Computed values

Calculations on MgNb2O6 (Pbcn) with r²SCAN yield an electron DOS effective mass of 7.4 mₑ, an effective density of states in the conduction band at 300 K of 5e+20 cm⁻³, an energy separation to the next conduction band of 0.00 eV, an effective hole mass of 4.3 mₑ, a m_h* (DOS) of 4.8 mₑ and an effective density of states in the valence band at 300 K of 2.6e+20 cm⁻³.

Calculations on SrPdAu4 (F-43m) with r²SCAN yield a Drude plasma frequency of 4.46 eV, a √⟨v_F²⟩ of 8.43 ×10⁵ m/s and a bulk resistivity × electron mean free path of 21.0 ×10⁻¹⁶ Ω m².